DFT results

| Crystal | Symmetry | Case | Functional | Remark | Result |
|---|---|---|---|---|---|
| amorphous In-Ga oxide (In:Ga = 3:1) | - | In atom (with a share of the trapped electrons; neighbours O at 2.24, 2.25, 2.30 and 2.33 Å; nearest metal In at 3.01 Å; 1.65 Å from the defect) at an O vacancy (charge 0; the missing O was bonded to 3 In and 1 Ga; nearest metals In at 1.7 Å, In at 2.0 Å, Ga at 2.4 Å, In at 2.7 Å and In at 3.6 Å) | HSE06 ΔSCF on r²SCAN geometries | not checked against measurements; a learned potential made the glass | In 3d chemical shift in binding energy, referenced to the average of all In sites in the defect-free film -0.12 eV |
| post-reactive complex in the gas-phase reaction of TiH2Br2 with H2 to give TiH3Br and HBr | - | singlet | ωB97X-D3(BJ) | - | Ti-Br internuclear distance for the bond broken in going from reactants to products 2.70 Å; bond order (Mayer) of the Ti–Br bond broken on going from reactants to products 0.40; scissile H–H bond distance 3.08 Å; Mayer bond order of the H-H bond cleaved in the reaction 0.00; titanium–hydrogen distance for the bond that the reaction forms 1.69 Å; Ti-H Mayer bond order (bond formed by the reaction) 0.97 |
| H/Si(100)-(2×1) at 1 ML coverage (one H on each dimerized Si) | - | band of the C-C stretch of CH bonded to two C (mixed with the bend of CH bonded to two C; the 2nd highest in wavenumber of 4 such; one mode per cell) at the reacting site after the step Si-H* + SiPh(OMe)3 → Si-SiPh(OMe)2* + MeOH, 1.2 nm² cell | r²SCAN+rVV10 | not checked against measurements; the product may have lower forms | per-cell infrared absorption intensity for light polarized normal to the surface 0.0 km/mol |
| Mo(110) (clean surface) | - | intact adsorbed SiH3, coverage 0.89 per nm² | r²SCAN on r²SCAN+rVV10 geometries | at best metastable, as a reacted form is lower | WF after adsorption 4.51 eV |
| amorphous In-Ga-Zn oxide (In:Ga:Zn = 2:1:1) | - | O atom (bonded to 2 In and 2 Zn; 2.74 Å from the defect) at an O vacancy with one H 2.9 Å away (charge -1; as H on metal; the missing O was bonded to 2 In, 1 Ga and 1 Zn; the metals nearest to the vacant site are Ga at 1.6 Å, In at 1.9 Å, Zn at 2.3 Å, In at 2.3 Å and Zn at 3.0 Å) | r2SCAN meta-GGA | such values missed their lab check; a learned potential made the glass; it may ionize in a larger cell; metals trap two of the electrons, and in HSE06 such forms are almost never as stable as charge +1 | ¹⁷O C_Q -1.51 MHz; asymmetry parameter η of the electric field gradient tensor 0.77 |
| a-GaZnO (Ga:Zn = 2:1) | - | Zn atom (bonded to 3 O and 1 H; to 5 O without the defect; 1.91 Å from the defect) at an O vacancy holding one H (charge +1; as H on metal; the missing O was bonded to 2 Ga and 2 Zn; nearest metals Ga at 2.2 Å, Zn at 2.4 Å, Ga at 2.4 Å, Zn at 2.6 Å and Ga at 3.5 Å) | r2SCAN meta-GGA | not checked against measurements; a learned potential made the glass; without the cell's charged background, about 0.2 eV higher per unit of positive charge; with the core hole its sign may differ | initial-state contribution to the Zn 1s binding energy shift from the average over Zn atoms in the defect-free film 0.86 eV; initial-state contribution to the Zn 1s binding energy shift, referenced to the same atom with no defect present 0.66 eV |
| a (101) superlattice of rutile TiO2 and HfO2 | - | 1 and 3 cation planes in turn, stress-free, space group Pc, the ideal rutile cell's axes, single domain at 0 K and fixed strain | DFT (PBEsol) | the same calculation in r2SCAN+rVV10 missed its lab check; the cell is polar, so this may be a frozen ferroelectric's response; undoped rutile TiO2 comes out much too soft | lowest principal static k-value 28.3; median eigenvalue of the static permittivity tensor ε_s 34.4; static dielectric constant ε_s (largest principal component) 36.6 |
| amorphous Hf2Si2O5N2 network | - | reaction Si-N + HCl → Si-Cl + H-N of one molecule with one Si-N bond, at one 1.7 Å bond picked for a low transition state, with the attacked Si bonded to 3 O and 1 N, and the leaving N to 2 Si and 2 Hf at angles of 88°, 121° and 142° to the bond | PBE0-D3(BJ) on r²SCAN+rVV10 geometries | a learned potential made the glass | theoretical zone-center band gap of the bare supercell before adding the molecule 4.96 eV; theoretical Γ-point band gap of the supercell in the pre-reaction complex 4.99 eV |
| GeCl3CH3···In(CH3)2Cl product complex formed by gas-phase ligand exchange between GeCl4 and In(CH3)3 | - | singlet | PBE0-D3(BJ)//ωB97X-D3(BJ) | not checked against measurements | ΔH(298 K) relative to separated reactants -148.7 kJ mol⁻¹ |
| reaction SiH2Cl2* → SiH2Cl* + Cl* on Si-terminated NiSi2(111) precovered with 7.8 CO per nm² | - | 1.15 nm² cell | harmonic transition-state theory on rev-vdW-DF2 | this method missed its lab check on clean surfaces' barriers; the layer has a lower arrangement that the search missed; counts from the reactant's rearranged layer; the top may be too high, as its layer is in a higher form than the reactant's; the layer is metastable | log₁₀ of the reaction probability per gas-surface collision at 300 °C, without blocking by the layer -6.9 |
| elementary step *N(CH3)2 → *CH3NCH2 + *H on the Ni/Si-terminated (010) facet of NiSi in the cell setting with b < a < c | - | - | RPBE//rev-vdW-DF2 | the barrier may be too low, as DFT didn't follow the whole path | activation energy (E_a) relative to the adsorbed reactant state 0.66 eV |
| Al3Zr | I4/mmm | free-standing 3.66 nm thick (001) film, D023 structure, 25 atomic layers, both faces Al-terminated and cut 2.14 Å above the next Al/Zr layer, 300 K, current along [010] | r2SCAN meta-GGA | not checked against measurements | ballistic conductance per unit width 21.3 G₀/nm; Sharvin conductance per unit area 0.451 ×10¹⁵ S/m²; ballistic conductance per unit area relative to bulk 1.04; conductivity ratio σ/σ_bulk assuming equal, constant relaxation times 0.955 |
| bare Ru(0001) | - | band of the scissor of CH2 bonded to O and Ru (one mode per cell) at the reacting site after the step OMe* → H2C=O* + H* (earlier: OMe is adsorbed alone), 1.0 nm² cell | r²SCAN+rVV10 | not checked against measurements; the product may have lower forms | per-cell infrared absorption intensity for light polarized normal to the surface 1.2 km/mol |
| zincblende GeSi | F-43m, no. 216 | substitutional palladium on the germanium site | HSE06 hybrid DFT | less sure for a partly filled d or f shell | charge-state transition level (0/+1) referenced to the VBM 0.14 eV; charge-state transition level (0/+1) under the CBM 0.96 eV |
| indium phosphide (InP) | F-43m, no. 216 | S_P substitutional defect in the P core of a pure-edge Lomer dislocation, Burgers vector 1/2⟨110⟩, line along ⟨110⟩, glide plane (001), core structure: 5/7 ring, one defect per 16.7 Å of line | r2SCAN meta-GGA | this method missed its lab check in Si; includes the potential of a charged line, which depends on the cell; the crystal between the cell's cores is strongly sheared | dislocation binding energy for a Fermi level 0.37 eV above the valence band maximum, positive if attractive 0.20 eV; dislocation binding energy for a Fermi level 0.61 eV above the valence band maximum, positive if attractive 0.20 eV |
| monoclinic gallium(III) oxide | - | interstitial oxygen, net spin 1 μB at charge -1 and 0 μB at charge -2, in a metastable form at charge -2 | HISS | one charge is never the lowest (negative U); one vibration describes it poorly; the host also self-traps holes; such barriers missed their lab check, and real ones can be far lower | Marcus barrier for hole capture in charge state -2 0.18 eV |